Calculated properties

At the r²SCAN+rVV10 with independent particles and HSE06's gap level, Ca₃GeO in Pnma (gap: HSE06, wavelength: 589, thickness: 500) shows a variation of the optical absorption onset with polarisation of 0.02 eV, a linear absorption coefficient at a wavelength of 589 nm of 24.34 per μm, a theoretical maximum solar cell efficiency for a film 500 nm thick of 20.6 % and a high-frequency dielectric constant ε∞ in the independent-particle approximation of 12.29. According to r2SCAN meta-GGA, the (101̄4) face of BaGaGe in P6₃/mmc has a vacuum work function of 3.11 eV.